Calculated properties

Task: estimate the r²SCAN result for La2W3O12 [P-421m] (gap: HSE06, wavelength: 589, thickness: 500).
Answer: computed EP at the smallest direct gap 0.02 eV

Q: What does r2SCAN+rVV10 give for ordered CaLaTe₀.₅Se₁.₅ [R-3m]?
A: The net magnetic moment μ is 0.00 μB per atom.